Ba₆Pd₂Zn in P-31m, no. 162 by DFT-r2SCAN => plasma frequency 1.80 eV, rms Fermi velocity 3.48 ×10⁵ m/s, resistivity times mean free path 54.8 ×10⁻¹⁶ Ω m², lowest plasma frequency 1.54 eV, highest plasma frequency 2.23 eV, resistivity times mean free path along best axis 37.5 ×10⁻¹⁶ Ω m²
SrCo₄O₈ in C2/m, no. 12 by r2SCAN+U => largest spin moment within a sphere 1.03 μB, mean spin splitting in the top 1 eV of filled states 0.024 eV, mean spin splitting in the bottom 1 eV of empty states 0.030 eV, best other order less best altermagnet 0.0 meV per magnetic atom
Ba₂Pd₃SnSb₄ in P-4m2, no. 115 by r2SCAN+rVV10 => electrons per atom (filled shells, Ba 5p) 6.0, band centre from the Fermi level (filled shells, Ba 5p) -13.83 eV, electrons per atom (filled shells, Pd 4d) 9.4, band centre from the Fermi level (filled shells, Pd 4d) -3.15 eV, electrons per atom (filled shells, Sn 5s) 1.6, band centre from the Fermi level (filled shells, Sn 5s) -7.48 eV
Mn₆AlGe in Pm-3, no. 200 by DFT-r2SCAN => field gradient Vzz (Mn) -2.46 ×10²¹ V/m², field gradient's asymmetry (Mn) 0.72, quadrupole coupling size (Mn) 19.6 MHz, highest NQR line (Mn) 5.43 MHz, field gradient Vzz (Al) -0.46 ×10²¹ V/m², field gradient's asymmetry (Al) 0.00